[r²SCAN] W2N [P63/mmc], (10-10) surface: specific surface energy = 3.0 J/m2
[GGA-PBEsol] RhGa6 [Ccce], (001) surface: specific surface energy = 0.8 J/m2
[derived from AMSET without the carriers' screening of phonons (r2SCAN's bands fitted to HSE06's, with spin-orbit coupling), and from the phonons' Boltzmann equation (r2SCAN+rVV10)] BaCaCd2Sn2P4 [R3m], temperature: 300: maximum p-type thermoelectric figure of merit at 600 K (κL scaled from 300 K) = 0.53
[r2SCAN+rVV10] TiPtSi [F-43m]: B0 = 184 GPa